* BiSb in R3m: PBE+D3(BJ) (remark: doubtful: so small a gap may close between the k-points) calculated bandgap 0.0 eV
* Ga5P2As2Sb in Cm: PBEsol mean atomic volume 23 Å^3/atom